DFT results

Compound	Symmetry	System	Method	Remark	Formation energy from the elements [eV per atom]
ordered CoAsSe0.25S0.75	R3, no. 146	-	PBEsol	-	-0.53
SrMg2Sn2	I4/mmm, no. 139	-	vdW-DF-cx	-	-0.51
HfVB4	Pmma, no. 51	2 + 2 superlattice	PBEsol	-	-0.86
ordered In0.2Ga0.8As	R3m, no. 160	-	vdW-DF-cx	doubtful: it includes the strain energy of another functional's geometry	-0.25